compound, symmetry, case, theory, remark, result
perovskite BaTiO3 with 1 Ga substituting for Ti and 1 H interstitial per 8 formula units, -, "minimum-energy configuration among those sampled, fully optimized, P1 symmetry, a ≤ b ≤ c in pseudocubic notation", r2SCAN+rVV10, "this method missed its lab check; the cell is polar, so this may be a frozen ferroelectric's response", a-axis soft-mode frequency 79 cm^-1; soft-mode frequency along the b axis 174 cm^-1; frequency of the soft mode polarized along c 266 cm^-1; fractional soft-mode contribution to ε_ion along a 0.62; soft-mode fraction of the ionic dielectric constant along b 0.19; soft-mode fraction of the ionic dielectric constant along c 0.16
"reactant-side complex (gas-phase protolysis, MoCl2F2 + HF → MoClF3 + HCl)", -, 2S+1 = 3, PBE0-D3(BJ)//ωB97X-D3(BJ), not checked against measurements, H − H(separated reactants) at 298 K -33.1 kJ/mol
"H/Si(100)-(2×1) (1 ML, one H per dimer atom)", -, "O atom (in C6H14O3V; bonded to C and V; one of 2 alike) of the adsorbed product of the step Si-H* + VO(OiPr)3 → Si-VO(OiPr)2* + iPrOH, 0.85 nm⁻² coverage", r2SCAN ΔSCF on r2SCAN+rVV10 geometries, "not checked against measurements; the product may have lower forms; less sure, as electrons probably drifted into a level that the hole pulls down", core-level O 1s binding-energy shift (relative to O bonded to C and V in gaseous VO(OiPr)3) -0.64 eV; final-state (screening) part of the O 1s shift (relative to O bonded to C and V in gaseous VO(OiPr)3) -1.52 eV
gaseous HfCl3(NHtBu), -, name: (tert-butylamido)trichlorohafnium, binary-encounter-Bethe (BEB) theory on G0W0 levels//ωB97X-D3(BJ), not checked against measurements, total electron-impact ionization cross section Q_ion(70 eV) 28.0 Å²; total electron-impact ionization cross section Q_ion(100 eV) 27.0 Å²; total electron-impact ionization cross section Q_ion(200 eV) 21.2 Å²; total electron-impact ionization cross section Q_ion(500 eV) 12.3 Å²; total electron-impact ionization cross section Q_ion(1000 eV) 7.40 Å²
gaseous BMe2(CH2SiMe3), -, name: dimethyl(trimethylsilylmethyl)borane, G0W0@ωB97X-D3(BJ)//ωB97X-D3(BJ), not checked against measurements, "negative of the energy of occupied level 12 relative to vacuum, counted from the highest, degenerate levels grouped 21.6 eV; negative of the energy of occupied level 13 relative to vacuum, counted from the highest, degenerate levels grouped 22.0 eV; negative of the energy of occupied level 14 relative to vacuum, counted from the highest, degenerate levels grouped 22.8 eV; negative of the energy of occupied level 15 relative to vacuum, counted from the highest, degenerate levels grouped 23.2 eV"
MgAl2O4 spinel, Fd-3m, "Gd on Mg's site, in the growth that favours it most, with chemical potentials relative to the elements of -1.64 eV for Gd and -0.8 eV for Mg", r2SCAN with HSE06 band edges + a polaron self-interaction correction, the guest's 4f shell is frozen; not checked against measurements, defect formation energy at the valence band maximum (q = 0) 4.03 eV
amorphous Ga-Zn oxide (Ga:Zn = 1:1), -, "Ga atom (bonded to 4 O; 3.92 Å from the defect) at an O vacancy (charge 0; the missing O was bonded to 2 Ga and 1 Zn; nearest metals Ga at 1.4 Å, Zn at 1.8 Å, Ga at 2.0 Å, Zn at 3.1 Å and Zn at 3.2 Å)", DFT (r2SCAN), not checked against measurements; a learned potential made the glass; with the core hole its sign may differ, "initial-state Ga 1s core-level shift (CLS) from the mean Ga binding energy in the defect-free film -0.38 eV; ΔEB(Ga 1s, initial state) with respect to the same site in the defect-free cell 0.03 eV"
clean Cu2O(111), -, "surface O atom (bonded to H and 3 Cu; donating an H bond to O, donating an H bond to S; 0.1 Å below the adsorbate-free surface's top heavy atom) beside reacted MeSO3H (split into CH3O3S (on Cu) and H (on O)), 0.81 nm⁻² coverage", PBEsol ΔSCF on r2SCAN+rVV10 geometries, "its lab check passed, but had no case like this; another termination may be more stable; the surface is metastable, as it has a lower form; includes a rearrangement of the slab; other products may be lower", "O 1s BE (vs. E_vac of the adsorbate-free surface, one-point calibration to experiment) 537.61 eV; O 1s binding energy shift relative to the substrate peak 1.60 eV"
amorphous ternary oxide containing gallium and zinc in a mole ratio of 5 to 1, -, "O atom (bonded to 2 Ga and 1 Zn; 3.60 Å from the defect) at interstitial H (charge -1; as a hydroxyl; nearest metals Zn at 2.5 Å, Ga at 2.5 Å, Zn at 2.6 Å, Ga at 2.8 Å and Ga at 3.0 Å)", DFT (r2SCAN), "not checked against measurements; a learned potential made the glass; metals trap two of the electrons; without the cell's charged background, about 0.2 eV higher per unit of positive charge; with the core hole its sign may differ", "initial-state O 1s core-level shift (CLS) from the mean O binding energy in the defect-free film -0.12 eV; ΔEB(O 1s, initial state) with respect to the same site in the defect-free cell -0.10 eV"
bare Ni(111) surface, -, "ordered monolayer of the thiol C6HF5S (R-SH → RS* + ½ H2, R = pentafluorophenyl), surface density 3.85 molecules per nm², 2 in each cell", optB88-vdW on rev-vdW-DF2 geometries, not checked against measurements, energy of reaction per attached molecule starting from the unfunctionalised substrate and the gas (negative if downhill) -1.98 eV
amorphous Al2O3 surface with F at an areal density of 7.2 atoms/nm², -, "surface Al atom (bonded to F and 3 O; 1.6 Å below the adsorbate-free surface's top heavy atom) beside intact adsorbed H2O2, 0.90 nm⁻² coverage", r2SCAN ΔSCF on r2SCAN+rVV10 geometries, "its lab check passed, but had no case like this; one small patch, and a learned potential made the glass; the surface is metastable, as it has a lower form; a bond of the surface opens", "Al 2p3/2 binding energy shift relative to the substrate peak -0.11 eV; Al 2p3/2 CLS in the initial-state approximation, relative to the substrate peak -0.57 eV; ΔBE_final(Al 2p3/2) vs. substrate peak 0.46 eV"
otherwise H-covered Ge(001)-2×1, -, "band of the scissor of BH2 bonded to two Ge (one mode per cell) at the reacting site after the step B2H6(g) → BH3* + BH3(g) (at the two atoms of one dimer (bare Ge and bare Ge)), 2.6 nm² cell", rev-vdW-DF2, not checked against measurements; the product may have lower forms, IR intensity per cell from the dynamic dipole normal to the surface 27 km/mol
the reaction CH3C(C)C(C)CH3* → 2 CH3CC* on Ru/Si-terminated CsCl-type RuSi(110) precovered with 14.4 Si per nm², -, 0.97 nm² cell, RPBE//rev-vdW-DF2, "not checked against measurements; the surface itself rearranges; the layer rearranges into a higher form than its reference, and a lower one may exist", reaction energy with each species adsorbed separately 1.69 eV
gaseous TiCl4(AsH3), -, name: (arsine)tetrachlorotitanium, CCSD(T)//ωB97X-D3(BJ), not checked against measurements; a large triples correction, vertical EA 2.25 eV; adiabatic electron affinity (anion is a weakly bound complex of fragments) 2.84 eV; VDE of the anion (dissociated into weakly bound fragments) 3.24 eV
oxidative attack of H2O2 on the Si–Si bond of SiH(SiH3)2–SiH3 (a cluster representing silicon) in water, -, "microsolvated by 2 additional waters, etchant at 1 mol L⁻¹, alternative to the lowest-energy path found, oxidation in a single step", ωB97M-V/C-PCM//B3LYP-D4, this method missed its lab check, Gibbs free energy barrier at 25 °C (largest rise from the reactants or any preceding minimum) 143.5 kJ/mol
4H-silicon carbide, -, "Be_Si-Ti_Si pair, at the h site of Si and the k site of Si, spin moment 1 μB in charge state -1 and 0 μB in charge state -2", HISS, such values missed their lab check, luminescence band width at 0 K for capture of an electron by the defect with charge -1 0.56 eV